{"compound": "ScB3N4", "space_group": "P-4m2", "method": "mBEEF", "ΔHf [eV atom⁻¹]": -0.90}
{"compound": "HfTi3Se8", "space_group": "P1", "method": "DFT-PBEsol", "compression modulus [GPa]": 64}
{"compound": "ordered MgSe0.4Te0.6", "space_group": "No. 160", "method": "MS1", "ΔHf [eV atom⁻¹]": -1.10}
{"compound": "AgGaSSe", "space_group": "No. 24", "method": "WC", "remark": "without LO-TO splitting", "maximum zone-center phonon frequency (no LO-TO splitting) [cm⁻¹]": 334}
{"compound": "Te3Ti", "space_group": "No. 63", "method": "MVS", "near-Fermi-level density of states (DOS, window half-width ≈ 0.2 eV) [states/eV per atom]": 0.279}
{"compound": "AlGa4N6Sc", "space_group": "No. 156", "method": "DFT-r2SCAN", "atomic volume [Å³/atom]": 11.7}
{"compound": "Ca2InPt", "space_group": "No. 123", "method": "DFT-r2SCAN", "ΔHf [eV atom⁻¹]": -0.74}
{"compound": "Sn6SSeTe4", "space_group": "P3m1", "method": "HLE17", "direction-averaged hole mass mh (harmonic mean) [m₀]": 0.252}